DFT results

Calculations on the C–Ge complex (C_{Si}–Ge_{Si}) in α-quartz silica (P3_221) (in its lowest form at each charge) with r2SCAN (remark: not checked against measurements) yield a relaxation volume of the defect with charge 0 of -24.8 Å3, a rate of change of formation energy with (001) in-plane biaxial tensile strain at charge 0 of 99 meV/%, a strain derivative of the defect formation energy for uniaxial stress along [100] (tensile strain positive), charge state 0, minimum over defect orientations of 7 meV/% and a dE_f/dε for uniaxial stress ∥ [100] (ε > 0 in tension, q = 0, max. over orientations) of 65 meV/%.